First-principles data

Li2O (space group Fm-3m) was studied in LDA, where its polycrystalline longitudinal sound velocity equals 9.599 km/s, its isotropic aggregate V_S equals 6.029 km/s and its elastic Debye temperature θ_D equals 1001 K.
Within PBEsol, ordered ZnTe0.25Se0.75 (space group Cm, no. 8) is found to have a polycrystalline longitudinal sound velocity of 2.972 km/s, an isotropic aggregate V_S of 1.425 km/s and an elastic Debye temperature θ_D of 157.0 K.
Ba2Zn4AlGaSn2 (space group Amm2, no. 38) was studied in PBEsol, where its polycrystalline longitudinal sound velocity equals 3.815 km/s, its isotropic aggregate V_S equals 2.127 km/s and its elastic Debye temperature θ_D equals 247.5 K.
Ag3PSe4 (space group P-43m, no. 215) was studied in SevenNet-l3i5 (machine-learned potential), where its polycrystalline longitudinal sound velocity equals 3.156 km/s, its isotropic aggregate V_S equals 1.336 km/s and its elastic Debye temperature θ_D equals 151.5 K.